Crystal; Case; Theory; Surface energy σ [J m⁻²]
hexagonal cadmium(II) sulfide; (112̄0) slab, 8.4 Å thin film; r2SCAN; 0.42